Calculated properties

Crystal	Space group	Theory	Result
Ca2MgCu3Sn4	P-4m2	DFT (r2SCAN)	density of states at the Fermi energy 0.38 per eV per atom
Sr$_{2}$CaSbO$_{6}$	C2/m	DFT (r2SCAN)	electric field gradient V$_{zz}$ at Sr -4.20 ×10²¹ V/m²; asymmetry parameter η of the Sr EFG tensor 0.47; magnitude of e²qQ/h at the Sr site 31.0 MHz; Sr NQR frequency ν$_{NQR}$ (highest line) 5.07 MHz; electric field gradient V$_{zz}$ at Ca -1.11 ×10²¹ V/m²; asymmetry parameter η of the Ca EFG tensor 0.35
Rb$_{2}$SnI$_{2}$Br$_{4}$	I4/m	r²SCAN+rVV10	band gap pressure coefficient -103 meV/GPa; calculated bandgap volume deformation potential α$_{V}$ 1.48 eV; calculated a$_{V}$ (lowest direct gap) 1.48 eV; bulk modulus B 14.5 GPa
Y5Pd2Ga	I4/mcm	DFT (r2SCAN)	ω$_{p}$ 2.08 eV; Fermi velocity v$_{F}$ (rms) 2.07 ×10⁵ m/s; electrical resistivity times electron MFP 26.2 ×10⁻¹⁶ Ω m²; lowest Drude plasma frequency 2.02 eV; maximum plasma energy ħω_p 2.20 eV; resistivity–mean free path product along the best axis 24.2 ×10⁻¹⁶ Ω m²
RaPdF$_{4}$	Cmc2$_{1}$	hybrid DFT (HSE06)	calculated band gap E$_{g}$ 3.73 eV
AgNTe$_{2}$	Cmmm	r²SCAN+rVV10	Fermi-level density of states g(E$_{F}$) in the presence of SOC 0.33 per eV per atom
Sr$_{2}$Au$_{4}$InSn$_{3}$	P-4m2	DFT (r2SCAN)	density of states at the Fermi energy 0.38 per eV per atom
Ta6WRu5	Immm	DFT (r2SCAN)	imaginary part of the interband dielectric function at 0.5 eV 91; imaginary part of the interband dielectric function at 0.75 eV 47; imaginary part of the interband dielectric function at 1 eV 30; imaginary part of the interband dielectric function at 1.25 eV 23; imaginary part of the interband dielectric function at 1.5 eV 23; imaginary part of the interband dielectric function at 2 eV 25